crystal; symmetry; system; theory; result
Co6Nb7 μ phase; -; P = 16 GPa; GGA-PBEsol; electronic density of states near the Fermi level (within about 0.4 eV) 0.980 states/eV per atom
Mg3SiS2F6; P-3m1; -; r2SCAN+D3(BJ); enthalpy of formation -2.75 eV/atom
Rb2TaNbO6; Imm2; +3.38% shear strain between [010] and [100]; DD-RSH-CAM; theoretical Eg 4.77 eV
ordered Ge0.4Si0.6; Imma; +2% (010) biaxial strain, out-of-plane dimension fixed; r²SCAN; "hole conductivity effective mass (directional harmonic mean) 0.158 m_0; total energy per atom referenced to zero strain 10.82 meV/atom; average of the two in-plane principal stresses (tension taken as positive) 4.060 GPa"